formula	theory	remark	substitutional phosphorus energy relative to the most stable phosphorus state there [eV]	relative energy of the substitutional P–vacancy pair on Cu sites, referenced to the most stable P state there [eV]	energy of the P interstitial/interstitialcy relative to the lowest-energy P configuration there [eV]
P transport along the Σ11 (113)/[1-10] symmetric tilt grain boundary in face-centred cubic Cu	PBEsol	the same calculation in r2SCAN missed its lab check	0.00	0.88	0.74